When intermetallic CaPtBi in F$\bar{4}$3m is calculated with r2SCAN meta-GGA, the least plasma energy over polarisations is 4.49 eV, the ratio of the second-greatest to the greatest of the three principal plasma energies is 1, the share of sunlight that a flat surface absorbs is 54 %, the transmittance of daylight through a film 10 nm thick is 49 %, the plasmonic quality −ε1/ε2 at 633 nm is 0.00 and the reflectance at 633 nm is 29 %.